Computed values

* gaseous AlH(AsH3), name: (arsine)hydridoaluminium: ωB97M-V//ωB97X-D3(BJ) Al 3p contribution to the orbital occupied by the extra electron in the rearranged anion 70 %, Al 3s contribution to the orbital occupied by the extra electron in the rearranged anion 13 %, H 1s contribution to the orbital occupied by the extra electron in the rearranged anion 8 %, residual weight of the rearranged anion's excess-electron orbital after projection onto the occupied free-atom shells 6 %, √⟨r²⟩ for the orbital holding the added electron in the rearranged anion 2.2 Å